Simulation summary

Compound; Symmetry; Case; Method; Remark; Result
CuBS2; I-42d; B interstitial, in the growth limit that most favours this defect; r2SCAN with HSE06 band edges; further charges may be stable; "defect formation energy at the valence band maximum (q = +3) 3.03 eV; defect formation energy at the valence band maximum (q = +1) 2.13 eV; defect formation energy at the valence band maximum (q = 0) 3.99 eV; defect formation energy at the valence band maximum (q = -1) 5.47 eV; defect formation energy at the valence band maximum (q = -2) 8.38 eV; defect formation energy at the valence band maximum (q = -3) 11.17 eV"
diamond cubic Si; Fd-3m; interstitial Mn, in the growth that favours it most; r2SCAN with HSE06 band edges; -; defect formation energy at the valence band maximum (q = +2) 1.38 eV
Sr3Ge2B6O16; P-1; Ge-site Al, in the growth limit that most favours this defect; r2SCAN with HSE06 band edges; further charges may be stable; "defect formation energy at the valence band maximum (q = 0) 1.40 eV; defect formation energy at the valence band maximum (q = -1) 3.08 eV"
Ti3GeO8; C222; Ti antisite on the Ge site, in the growth limit that most favours this defect; r2SCAN with HSE06 band edges; Its formation energy is below zero at every Fermi level, so either the crystal takes up this defect in bulk, or a competing phase that would limit it isn't listed; defect formation energy at the valence band maximum (q = 0) -0.39 eV